Calculated properties

MoF₅ on Si-terminated tetragonal MoSi₂(112) with 6.5 CH₃ nm⁻² preadsorbed, simulation cell of 1.24 nm² in the surface plane | rev-vdW-DF2 (remark: the surface itself rearranges; the layer rearranges into a higher form than its reference, and a lower one may exist; the layer has a lower arrangement that the search missed; may include a further rebuilding of the surface) | minimum Mo-Mo bond length between adsorbate and surface 2.77 angstrom | shortest Mo-Si distance (adsorbate Mo, surface Si) 2.89 angstrom | shortest F-Si distance (adsorbate F, surface Si) 1.77 angstrom | longest intra-adsorbate Mo-F bond length 2.26 angstrom